Simulation summary

When I4/mmm Bi2O2Se(112) on P42/mnm MgF2(101), fit 2 is calculated with r²SCAN+rVV10, the interfacial work of separation is 0.289 J/m2, the shortest film–substrate distance is 2.73 Å and the potential step due to the interface dipole is -0.230 eV.
When a cubic HoTe(100)/fcc Cu(100) stack, coincidence cell 4 is calculated with r²SCAN+rVV10, the interfacial work of separation is 1.90 J/m2, the shortest film–substrate distance is 2.61 Å and the contact potential difference (CPD) is -1.67 eV.
We ran r²SCAN+rVV10 on a cubic RbCl(110)/cubic BeSe(110) stack, coincidence cell 2 and found that its interfacial work of separation is 0.184 J/m2, its shortest film–substrate distance is 3.39 Å and its potential step due to the interface dipole is -0.440 eV.
We ran r²SCAN+rVV10 on a hexagonal Be(10-10)/cubic LaAlO3(110) stack (remark: this method failed a lab check: work of separation) and found that its interfacial work of separation is 1.37 J/m2.
We ran r²SCAN+rVV10 on a cubic Mg2Sn(111)/hexagonal MoTe2(0001) stack and found that its interfacial work of separation is 0.423 J/m2, its shortest film–substrate distance is 2.98 Å and its potential step due to the interface dipole is -0.835 eV.
When a hexagonal Ho(0001)/hexagonal Mg(0001) stack is calculated with r²SCAN+rVV10, the interfacial work of separation is 1.88 J/m2, the shortest film–substrate distance is 3.15 Å and the contact potential difference (CPD) is -0.546 eV.
We ran r²SCAN+rVV10 on Pm-3m Ni3Si(100) on Fm-3m CaO(100) (remark: this method failed a lab check: work of separation) and found that its interfacial work of separation is 1.33 J/m2.
We ran r²SCAN+rVV10 on a tetragonal TiAl3(001)/cubic SnF3(100) stack (remark: this method failed a lab check: work of separation) and found that its interfacial work of separation is 1.50 J/m2.